Calculated properties

1L-ZrSSe/1L-ZrSe2 | r2SCAN+rVV10 with HSE06 band edges | conduction-band offset (ZrSSe minus ZrSe2) -0.033 eV
1L-SnS2/1L-In2Se3-oct | r2SCAN+rVV10 with HSE06 band edges | conduction-band offset (SnS2 minus In2Se3-oct) 0.465 eV